## aqueous conversion of [In(C3H6NO3)(H2O)4]²⁺ (octahedral, singlet, ligand bound by 1 amine N and 1 carboxyl O, protonated at alcohol O) to [In(C3H7NO3)(OH)(H2O)4]²⁺ (octahedral, singlet, ligand bound by 1 carboxyl O, protonated at alcohol O and amine N), balanced by liquid water; ligand, in any protonation state: L-serinate
ωB97M-V/SMD//B3LYP-D4 with no outer waters results
remark: not checked against measurements
ΔG⦵ at 25 °C: 12.0 kJ/mol

## the sublimation Mo2Cl10(s) → Mo2Cl10(g), molecular crystal, space group P-1, 1 formula unit per primitive cell
PBE0-D4//rev-vdW-DF2 results
remark: the same calculation in rev-vdW-DF2 missed its lab check on differences between like compounds; the crystal has an imaginary mode; the crystal's electronic state is unsure
static energy of sublimation ΔE_sub, phonons and molecular vibrations excluded: 118.5 kJ/mol
sublimation enthalpy ΔH_sub at 298 K: 113.9 kJ/mol
static sublimation energy (D4 dispersion term only): 149.2 kJ/mol